SrCdZnAs₂ in No. 156 | PBE (remark: without LO-TO splitting) | ω_max(Γ) 176 1/cm
CoAu2Ag in C2/m, -0.8% uniaxial strain along [100] | PBEsol | maximum first-shell Co–neighbour separation r_max 2.863 Å | mean transverse normal strain 0.324 %
PbFe₂TiO₆ in No. 146, cell parameters taken from PbFe₂SnO₆ | PW91 | hole effective mass (harmonic mean over directions) 1.824 mₑ | maximum local spin moment 3.800 Bohr magnetons
ordered Sn₀.₁₂₅Si₀.₈₇₅C in No. 156, -2% axial strain in the [0001] direction | MACE-MPA-0+D3(BJ) (machine-learned potential) | energy relative to the unstrained structure 7.064 meV atom⁻¹ | applied uniaxial stress (σ > 0 for tension) -10.50 GPa